r²SCAN gives H at an interstitial site (H_i) in PbZrO3 in Pbam (remark: may include the filling of a band) a binding energy of a single interstitial H atom of -2.00 eV. r²SCAN gives interstitial H in Gd2Si2O7 in P21/c (remark: may include the filling of a band) a binding energy of a single interstitial H atom of -2.21 eV. r²SCAN gives interstitial H in Co7Ga3 in C2/m a binding energy of a single interstitial H atom of -0.51 eV, a volume occupied by a single inserted H atom of 2.1 Å^3, a ΔM_tot of the cell on adding one H atom of -0.72 μ_B and a net moment loss −ΔM on addition of one H atom of 0.72 μ_B. r²SCAN gives H at an interstitial site (H_i) in Pd7Au5 in C2/m a binding energy of a single interstitial H atom of 0.21 eV, a volume occupied by a single inserted H atom of 3.6 Å^3 and a ΔM_tot of the cell on adding one H atom of 0.00 μ_B.